| Crystal | Symmetry | Functional | Mass density [g/cm^3] | Total density of states (TDOS) at EF [per eV per atom] |
|---|---|---|---|---|
| HgNiF5 | Immm | r²SCAN+U | 5.95 | 0.113 |